Computed values

With ωB97M-V//ωB97X-D3(BJ), we obtain for gaseous RuMeCl (name: chloro(methyl)ruthenium) (remark: a ground state's spin is unsure) a cation relaxation energy (E_relaxed − E_neutral geometry) of -1.04 eV and a negative-ion energy change on relaxing from the neutral's geometry of -0.10 eV. Calculations on the reaction MoOCl4* + H* → MoOCl3* + HCl* on Si-terminated Mo5Si3(110) with rev-vdW-DF2 yield a d_TS(Mo-Cl), breaking bond of 3.96 Å, a Cl-H separation at the saddle point for the nascent bond of 1.43 Å, an abs(ν_imag) at the TS, rigid slab of 382 cm^-1, a net Bader charge on the adsorbate in the activated complex of -1.88 e and an E_ZPE(TS) − E_ZPE(IS) of -0.09 eV. With r²SCAN, we obtain for an O atom (bonded to 2 In and 2 Zn; 2.67 Å from the defect) at an O vacancy holding one H (charge -1; as H on metal; the missing O was bonded to 1 In and 2 Zn; nearest metals Zn at 1.8 Å, Zn at 2.0 Å, In at 2.2 Å, In at 3.2 Å and Zn at 3.3 Å) in amorphous In-Zn oxide (In:Zn = 1:2) (remark: not checked against measurements; a learned potential made the glass; it may ionize in a larger cell; metals trap two of the electrons, and in HSE06 such forms are almost never as stable as charge +1; without the cell's charged background, about 0.2 eV higher per unit of positive charge; with the core hole its sign may differ) an initial-state O 1s core-level shift (CLS) from the mean O binding energy in the defect-free film of 0.16 eV and an O 1s BE shift (initial state only, same atom, defective minus pristine) of 0.31 eV. With ωB97X-D3(BJ), we obtain for gaseous PdO2⁻ (doublet, anion of: palladium dioxide) (remark: a ground state's spin is unsure) a length of the shortest bond between central Pd and ligand O of 1.791 Å, a longest centre–ligand distance r_max(Pd–O) of 1.856 Å and an oxygen–palladium–oxygen angle of 180 °. With DD-r2SCAN, we obtain for an O vacancy defect in α-quartz germanium dioxide (in its lowest form at each charge) (remark: not checked against measurements) a lowest eigenvalue of the elastic dipole tensor in charge state 0 (positive for lattice expansion) of -6.9 eV, a second-largest principal component of the elastic dipole tensor for charge state 0 (positive if the defect expands the lattice) of -1.4 eV and a P_1 in the 0 charge state (elastic dipole principal values ordered P_1 ≥ P_2 ≥ P_3, positive for dilatation of the crystal) of 0.6 eV. With HISS, we obtain for a H interstitial defect in zircon-type hafnium silicate (net spin 1 μB at charge 0 and 0 μB at charge -1) (remark: one charge is never the lowest (negative U); such values missed their lab check) a Franck–Condon shift d_FC in charge state 0, from the geometry of charge state -1 of 2.27 eV and a Franck–Condon shift d_FC in charge state -1, from the geometry of charge state 0 of 2.89 eV. Calculations on the gas-phase dissociative electron attachment e⁻ + MoF2Cl2 → MoF2Cl⁻ + Cl with B2GP-PLYP-D3(BJ)//ωB97X-D3(BJ) (remark: not checked against measurements) yield a 0 K thermochemical threshold energy of 1.68 eV. Calculations on the Σ13 (510)[001] symmetric tilt grain boundary in diamond-cubic Si with HSE (remark: from thin grains and few k-points, so it can be tenths of an eV off; a lower structure may exist) yield a calculated E_g of 1.44 eV, a highest occupied eigenvalue relative to the bulk VBM of -0.26 eV and a lowest empty level relative to the bulk CBM of 0.04 eV. With GGA-PBEsol, we obtain for cubic zinc-blende Al0.83Sc0.17N with 4.17% of the cations substituted by Gd (stress-free, one quasi-random Al38Sc8Gd2N48 cell) (remark: the same calculation in HSE06 missed its lab check; 4f levels left out) a calculated band gap (counting any defect levels) of 2.69 eV. Calculations on polar orthorhombic (Pca21) Hf0.75Zr0.25O2 with Ga on 6.25% of the cation sites and compensating vacancies on 1.56% of the O sites (stress-free, one quasi-random Hf23Zr7Ga2O63 cell, single domain, axis 1 the long one and 3 along the polarization as counted from fluorite) with GGA-PBEsol (remark: not checked against measurements) yield an e33 of -1.24 C/m², an e31 of -1.65 C/m², an e32 of -1.51 C/m², an e15 of -0.30 C/m² and an e24 of 0.82 C/m². With HSE, we obtain for O vacancy with added Se near the amorphous Al2O3/amorphous InGaZnO4 interface (0.6 Å into the amorphous Al2O3 from interface 1) (remark: one site in one model; a lower structure may be missing; includes a wider rearrangement of the stack; not checked against measurements) a dissociation energy for release of a free Se atom, defect charge q = +2 in both initial and final states of -0.03 eV and a binding energy E_b referenced to an isolated Se atom, positive for a bound state, for the Fermi level at the conduction band minimum of amorphous InGaZnO4 of 0.70 eV. With RPBE + defect scattering theory, we obtain for Mg on Co's site in CoSi2 in Fm-3m (remark: not checked against measurements) a specific residual resistivity (dilute limit) of 11.9 μΩ cm per at.%. With r²SCAN, we obtain for Nb in Im-3m (in shear on (110) along [1-11], other stresses relaxed) a shear stress based on instantaneous area at a shear strain γ of 1.4% of 0.27 GPa. Calculations on the reaction TiBr4* + H* → TiBr3* + HBr* on Si-terminated TiSi(210) (axes b < c < a) with RPBE//rev-vdW-DF2 (remark: the barrier may be too low, as DFT didn't follow the whole path) yield an activation barrier with respect to the separately adsorbed reactants of 1.34 eV. With B2GP-PLYP-D3(BJ)//ωB97X-D3(BJ), we obtain for the gas-phase dissociative ionization e⁻ + Mo(CNMe) → Mo⁺ + CNMe + 2 e⁻ (CNMe: methyl isocyanide) (remark: not checked against measurements; a ground state's spin is unsure; spin-contaminated) a 0 K thermochemical threshold energy of 7.60 eV. Calculations on the V + Re system (two neutral atoms in free space) (lowest electronic state found, classical scattering by the repulsive part of the potential, by centre-of-mass energy) with scalar-relativistic r2SCAN (remark: not checked against measurements) yield a cross section for momentum transfer at an energy of 100 eV of 3.82 Å², a cross section for momentum transfer at an energy of 300 eV of 2.57 Å², a cross section for momentum transfer at an energy of 1000 eV of 1.51 Å² and a cross section for momentum transfer at an energy of 3000 eV of 0.821 Å².